Within r2SCAN+SOC, La2Ru2Al (C2/c) is found to have a density of states within about 0.4 eV of the Fermi energy of 0.545 states/eV per atom. Within r2SCAN+rVV10, FeOs2RuAl8 (Pm) is found to have a density of states within about 0.4 eV of the Fermi energy of 0.284 states/eV per atom, a degree of spin polarisation around EF of 16.33 % and a highest spin magnetic moment among all atomic sites of 1.632 Bohr magnetons. The point defect Hf_{Ta} (site 4 of 4) in Ta4Cr2C3 (P3m1) (1 in 16) was studied in GGA-PBEsol, where its density of states within about 0.4 eV of the Fermi energy equals 0.459 states/eV per atom. Sc4AsPSe2 (P2/m) was studied in r²SCAN, where its density of states within about 0.4 eV of the Fermi energy equals 0.400 states/eV per atom and its enthalpy of mixing ΔH_mix from the R-3m end members Sc2AsSe and Sc2PSe equals 2.062 meV/atom. The point defect Co_{Ru} (site 4 of 7) in Ru7Ir5 (P3m1) (4.76% Co) was studied in r²SCAN, where its density of states within about 0.4 eV of the Fermi energy equals 0.872 states/eV per atom. A neutral La vacancy in LaYGa2 (P4/mmm) (32-atom cell) was studied in GGA-PBEsol, where its density of states within about 0.4 eV of the Fermi energy equals 0.586 states/eV per atom. The point defect P_{S} in Y6CuSe3S2 (C2/m) (1 in 8) was studied in HSE06, where its density of states within about 0.4 eV of the Fermi energy equals 0.328 states/eV per atom. NiCo2Pt (P3m1) was studied in GGA-PBEsol, where its density of states within about 0.4 eV of the Fermi energy equals 1.062 states/eV per atom, its degree of spin polarisation around EF equals -57.98 % and its highest spin magnetic moment among all atomic sites equals 1.798 Bohr magnetons.